Calculated properties

When the (100) surface of orthorhombic BiSbSe₃ in Pnma, #62 (17.4 Å slab) is calculated with DFT-r2SCAN, the IP is 5.53 eV.
We ran DFT-r2SCAN on the (001) surface of sodalite-type MgO (3.8 Å slab) and found that its IP is 3.91 eV. Experimentally, MgO (Fm-3m) has an ionisation energy of 9.1 eV (UPS).
When the (101) surface of tetragonal Bi₂O₂Se in I4/mmm, #139 (11.1 Å slab) is calculated with HSE06@PBE, the IP is 5.10 eV. As measured, Bi2O2Se (I4/mmm) has an ionisation energy of 5.1 eV (n-type, valence band level).
When the (112̄0) surface of wurtzite BeO (13.5 Å slab) is calculated with PBE0@PBE, the IP is 9.05 eV.
When the (110) surface of cubic Na₃Bi in Fm3̄m, #225 (13.4 Å slab) is calculated with DFT-HSE06, the IP is 3.58 eV.
When the (112̄0) surface of trigonal LiBSe₂ in P3m1, #156 (3.5 Å slab) is calculated with PBE+D3(BJ), the IP is 5.66 eV.
When a sheet of BiSbTe3 in C2/m (1 layer) is calculated with DFT (LDA), the IP is 5.17 eV.
When the (112̄0) surface of trigonal TiSiC₂ in P3m1, #156 (8.0 Å slab) is calculated with DFT-PBE, the IP is 4.40 eV.
We ran DFT-HSE06 on the (001) surface of orthorhombic Li₂HOI in Pnma, #62 (6.6 Å slab) and found that its IP is 6.73 eV.
We ran HSE06@PBE on a free-standing 2D crystal of CdI2-type HfSe₂ (2-layer slab) and found that its IP is 5.88 eV.
We ran DFT-HSE06 on the (010) surface of monoclinic HfO₂ in P2₁/c, #14 (10.4 Å slab) (remark: doubtful: the cell's symmetry or starting geometry may have kept it from a lower structure) and found that its IP is 4.68 eV.
We ran DFT-PBE on the (110) surface of pyrite-type ZnSe2 in Pa-3 (9.0 Å film) and found that its IP is 5.22 eV.